CaWB₄ (No. 191); r2SCAN; wavelength (dip in reflectance) 520 nm; reflectance (dip in reflectance) 39 %
Sr₂NiO₃Cl (No. 129); r2SCAN+U; wavelength (dip in reflectance) 680 nm; reflectance (dip in reflectance) 8 %